crystal & space group & system & method & remark & surface energy [J m⁻²] \\
\hline
K16Hg5Te8 & P4/mmm & (001) surface & r2SCAN+rVV10 & - & 0.36 \\
(112) Gd1 N3 W1 surface & Pna2$_1$, #33 & - & r2SCAN & may be polar & 1.65 \\
(0001) Ag1 Sb2 Sc3 Te2 surface & R3m, #160 & - & r2SCAN & - & 0.34 \\
(010) Ca3 S4 Yb1 surface & Pmmm, #47 & - & r2SCAN & - & 0.54 \\
(10$\bar{1}$1) C1 Mo2 Si1 surface & P6$_3$/mmc, #194 & - & r2SCAN & - & 1.59 \\
(10$\bar{1}$0) Ga1 Nb3 Si5 surface & P3$_1$21, #152 & - & r2SCAN & - & 2.08 \\
Tl2Si4O9 & P63/m & (12-30) surface & r2SCAN & perhaps lowered by a distortion & 1.17 \\
Hf2Os4AlSb & P4/mmm & (113) surface & r2SCAN & - & 2.54 \\
NaTa2N3 & P-3m1 & (0001) surface & r2SCAN & - & 1.01 \\
(101) antimony selenobromide surface & P2$_1$/m, #11 & - & r2SCAN+D4 & perhaps lowered by a distortion & 0.14 \\
(001) K1 Si1 Sr1 Te3 surface & Cmcm, #63 & - & r2SCAN & may be polar & 0.59 \\
(0001) Na1 Te2 Y1 surface & R$\bar{3}$m, #166 & - & r2SCAN+rVV10 & - & 0.47 \\
(010) B1 F7 Pb2 surface & P$\bar{1}$, #2 & - & r2SCAN+rVV10 & perhaps lowered by a distortion & 0.27 \\
($\bar{1}$11) Br1 Cl4 I1 K2 Pb1 Sn1 surface & P$\bar{1}$, #2 & - & r2SCAN+rVV10 & - & 0.24 \\
(110) Co1 Fe6 Mn1 surface & P4/mmm, #123 & - & r2SCAN & - & 2.39 \\
(210) Br1 Cl1 Si1 surface & Cmcm, #63 & - & r2SCAN+rVV10 & - & 0.04 \\
(110) B2 N4 Sr3 surface & Pm$\bar{3}$m, #221 & - & r2SCAN+rVV10 & - & 1.19 \\
(01$\bar{1}$4) Cd3 S1 Se1 Te1 surface & P3m1, #156 & - & r2SCAN+rVV10 & - & 0.42 \\
(0001) La3 Lu3 Mo1 Sb2 surface & P$\bar{6}$2m, #189 & - & PBEsol & - & 1.13 \\
(111) H10 Mg1 Rb2 Si2 Zn2 surface & C2/c, #15 & - & r2SCAN & perhaps lowered by a distortion & 0.27 \\
Li3LaSb2 & P-3m1 & (0001) surface & r2SCAN & - & 0.49 \\
(100) Ca1 Cd1 P4 Si2 surface & Pc, #7 & - & r2SCAN & - & 0.60 \\
TiTa2Co2CuInSn2 & Imm2 & (001) surface, no spin & r2SCAN & may be polar & 2.19 \\
(001) Cu1 La1 S2 surface & P2$_1$/c, #14 & - & r2SCAN & - & 0.61 \\
(01$\bar{1}$8) Eu1 Hg7 S8 Se8 Zn8 surface & R3m, #160 & - & r2SCAN+rVV10 & - & 0.46 \\
(131) Cu1 K1 Nd2 S4 surface & Cmcm, #63 & - & r2SCAN & - & 0.58 \\
(110) Ca1 Li3 Mg1 N4 P1 surface & P2$_1$/m, #11 & - & r2SCAN & may be polar & 1.15 \\
LaCu2O4 & C2/c & (010) surface & r2SCAN+U+rVV10 & - & 1.43 \\
(211) Mg1 Nd1 Ni4 surface & F$\bar{4}$3m, #216 & - & r2SCAN & - & 1.72 \\
(201) Ge1 Mg6 O8 surface & Cmmm, #65 & - & r2SCAN & - & 1.25 \\
(01$\bar{1}$2) Cu1 O4 Tc1 surface & P3$_1$21, #152 & - & r2SCAN+U+rVV10 & - & 0.26 \\
(0001) Cs1 Nd1 Te2 surface & R$\bar{3}$m, #166 & - & r2SCAN+rVV10 & - & 0.44 \\